Q: What does r²SCAN+rVV10 give for a cubic CdSe (110)/chalcopyrite CuAlTe<sub>2</sub> (110) heterostructure?
A: The valence offset (film less substrate) is -1.14 eV.

Task: estimate the r²SCAN with HSE06 band edges result for the PtAl<sub>2</sub>/Si (110) contact (remark: this method failed its lab check).
Answer: electron barrier 0.71 eV and hole barrier 0.41 eV